Computed values

- m-HfO₂, interstitial ruthenium, charge +3, spin 1/2, about Ci symmetry, nucleus: Hf with 7 O at 2.03 to 2.28 Å and 1 Ru at 2.58 Å, 2.58 Å from the atom with the most spin, mean of 2 alike: r2SCAN on HSE06 geometries (remark: hardly checked against measurements for such a metal; the isotropic part lacks core polarization) ¹⁷⁷Hf Fermi contact hyperfine interaction -3.71 MHz, axial part (A∥ − A_iso)/2 of the ¹⁷⁷Hf hyperfine tensor 0.23 MHz